Calculations on Li2CdCoN2 (Cm) with DFT (PBEsol) (remark: doubtful: a reported test of magnetic order or of stability may not show what is said of it) yield a volume per atom of 11.0 Å3/atom. Calculations on the anti-K2NiF4-type K₄OBr₂ (100) surface (7.7 Å film) with HSEsol+SOC (remark: doubtful: it includes the strain energy of another functional's geometry) yield a γ_surf of 0.21 J/m^2. With rev-vdW-DF2, we obtain for aluminum-site platinum (Pt_Al) in CsCl-type PdAl (1 in 16) a N(E) within ~0.4 eV of E_F of 0.300 states/eV per atom. Calculations on Co2AuSe4 (I41/amd) with DFT (PBEsol) yield a N(E) within ~0.4 eV of E_F of 0.470 states/eV per atom. With HSE06+D3(BJ), we obtain for neutral gallium on the aluminum site (Ga_Al) in Ga₃AlSe₂S₂ (P3m1) (32-atom cell) a calculated largest eigenvalue gap in the neighborhood of the Fermi level of 1.996 eV and a calculated energy separation between the highest filled and lowest empty states of 1.996 eV. Calculations on the (010) surface of Ti3Ir2NiIn2Al (Amm2) (6.3 Å film) with DFT (r2SCAN) yield a calculated bandgap energy of 0.00 eV. Calculations on the Nb₂W₂Mo (010) surface (Fmm2) (4.5 Å film) with HISS yield a calculated bandgap energy of 0.00 eV. With hybrid DFT (HSE06), we obtain for the neutral lithium self-interstitial (Liᵢ) in RbLiTeCl₆ (P312) (27-atom cell) a calculated energy separation between the highest filled and lowest empty states of 0.000 eV and a cell spin magnetic moment of 1 Bohr magnetons. With DFT (r2SCAN), we obtain for the BaFeP (100) surface (P4/nmm) (11.4 Å film) a work function Φ of 2.68 eV. Calculations on the o-LuFeO₃ (001) surface (10.1 Å film) with DFT (r2SCAN) yield a magnetization M of 1.00 μ_B/atom. With hybrid DFT (HSE06), we obtain for tellurium-site bromine (Br_Te) in Bi₂O₂Te (I4/mmm) (1 in 5) a calculated largest eigenvalue gap in the neighborhood of the Fermi level of 0.742 eV and a calculated energy separation between the highest filled and lowest empty states of 0.000 eV. Calculations on the Ni₃Sb₂As₂ (010) surface (P2₁/c) (15.9 Å film) with hybrid DFT (HSE06) yield a work function Φ of 4.82 eV. Calculations on a (110)-cut slab of Sc₂Au₃Ag (about 12 Å thick, with Zn for the outermost Ag) with SG4 yield a N(E) within ~0.2 eV of E_F of 0.493 states/eV per atom. With DFT (PBEsol), we obtain for ScGaIn₂N₄ (Pm) (remark: doubtful) a direction-averaged optical dielectric constant of 7.097 and a n_∞ (orientational average) of 2.664. With rVV10, we obtain for a neutral Tl-on-Sn antisite in TlSnCl3 (R-3) (30-atom cell) (remark: doubtful: the moment doesn't fit the electron count, so bands are partly filled on this k-mesh) a cell spin magnetic moment of 0.776 Bohr magnetons and a maximum local spin moment of 0.192 Bohr magnetons. With DFT (PBEsol), we obtain for Rb₂InBr₅ (P4/mmm) an elastic constant C11 of 23.31 GPa, an elastic constant C12 of 2.10 GPa, an elastic constant C13 of 4.18 GPa, an elastic constant C33 of 42.58 GPa, an elastic constant C44 of -0.55 GPa and a maximum zone-centre phonon frequency ω_max of the modelled cell of 195.5 cm⁻¹. Calculations on TaRu₅Al₄ (P4/mmm) with DFT (r2SCAN) yield a unit cell dimension a of 3.044 Å and a c lattice constant of 14.94 Å. Calculations on a neutral indium vacancy defect (Vac_In) in Mg₅ZnIn₂ (C2/m) (32-atom cell, from the pure elements) with PET-OMat-S (machine-learned potential) yield an energy of formation of 0.57 eV. Calculations on the (010) surface of NaCoNi2O6 (C2/m) (12.5 Å film) with r²SCAN+rVV10 yield a CBM depth below vacuum of 5.28 eV. Calculations on carbon-site boron (B_C) (site 6 of 7) in Hf₃Ta₄C₇ (Cm) (1 in 21) with DFT (PBEsol) yield a N(E) within ~0.4 eV of E_F of 0.257 states/eV per atom. With PBEsol+SOC, we obtain for Ti substituting for Al in CuAlCl4 (I-4) (1 in 5) a cell spin magnetic moment of 1 Bohr magnetons, a maximum local spin moment of 0.853 Bohr magnetons and a maximum absolute site-resolved orbital moment m_orb of 0.037 Bohr magnetons. Calculations on Bi substituting for Te (site 3 of 7) in HgZn7SeTe7 (Pm) (1 in 14) with MGGAC (remark: doubtful) yield a cell spin magnetic moment of 0.333 Bohr magnetons and a maximum local spin moment of 0.095 Bohr magnetons. Calculations on the neutral strontium self-interstitial (Srᵢ) in SrRh₆GeAs₃ (P6̄m2) (33-atom cell, from the pure elements) with DFT (PBEsol) (remark: doubtful: a reported test of magnetic order or of stability may not show what is said of it) yield an energy of formation of 6.66 eV. With rev-vdW-DF2, we obtain for neutral vanadium on the iridium site (next to 11 Ir and 1 V) in VIr₈ (I4/mmm) (27-atom cell) a N(E) within ~0.4 eV of E_F of 0.921 states/eV per atom. Calculations on tellurium-site arsenic (As_Te) (site 1 of 2) in Zn₃SSeTe (Pm) (1 in 4) with PBEsol+D3(BJ) (remark: doubtful: it includes the strain energy of another functional's geometry) yield a substitution energy E_sub of 0.94 eV. With DFT (PBEsol), we obtain for the Ge₃Si₂ (001) surface (I4₁/amd) (13.9 Å film, hydrogen-capped) a CBM depth below vacuum of 3.88 eV. Calculations on nitrogen-site germanium (Ge_N) in SiC₂N₄ (Pn3̄m) (1 in 16) with PBEsol+D3 yield a cell spin magnetic moment of 1 Bohr magnetons and a maximum local spin moment of 0.170 Bohr magnetons. With DFT (PBEsol), we obtain for silver-site lithium (Li_Ag) in YRhAuAg (Pmmm) (1 in 8) (remark: doubtful) a N(E) within ~0.4 eV of E_F of 0.207 states/eV per atom. Calculations on the Mn₃Ga₄ (101̄1) surface (R3̄m) (7.1 Å film) with PBEsol+DMFT yield a max. long-lived d moment (PM state) of 3.663 Bohr magnetons and a largest instantaneous d-shell magnetic moment of 3.778 Bohr magnetons. With hybrid DFT (HSE06), we obtain for MgCu₂SiS₂Te₂ (Fmm2) a compression modulus of 57 GPa. With DFT (PBEsol), we obtain for P substituting for As in Sc10Sb3As3 (P-62m) (1 in 6) a N(E) within ~0.4 eV of E_F of 0.785 states/eV per atom. Calculations on magnesium-site zinc (Zn_Mg) in Ba₂MgMoO₆ (Fm3̄m) (1 in 4) with BLYP (remark: doubtful: it includes the strain energy of another functional's geometry) yield a substitution energy E_sub of 2.92 eV.